Computed values

Crystal	Space group	Theory	r2SCAN electronic dielectric constant
monoclinic Li1 O8 Sb3	C2/c, monoclinic	r2SCAN	4.02
tetragonal cadmium beryllium sulfide (Cd4BeS5)	I-4, tetragonal	r2SCAN	5.45